InGaZnO₄ (amorphous, low density, 5.53 g/cm³), O atom (of a hydroxyl; neighbours In at 2.19 Å (which has 6 O), In at 2.20 Å (6 O), Zn at 2.27 Å (4 O); H at 0.981 Å; 0.98 Å from the defect) at interstitial H (charge +1; as a hydroxyl; nearest metals In at 2.6 Å, In at 2.6 Å, Zn at 2.8 Å, Ga at 3.0 Å and Ga at 3.0 Å) by DFT (r2SCAN) (remark: not checked against measurements; a learned potential made the glass; without the cell's charged background, about 0.2 eV higher per unit of positive charge; with the core hole its sign may differ) -> initial-state O 1s binding-energy shift (relative to its element's mean in the defect-free film) 1.30 eV, initial-state O 1s binding-energy shift (relative to the same atom without the defect) 1.81 eV